Computed values

formula & symmetry & theory & formation energy [eV/atom] \\
\hline
In$_{4}$SnSe$_{8}$ & I-4 & r²SCAN+rVV10 & -0.6 \\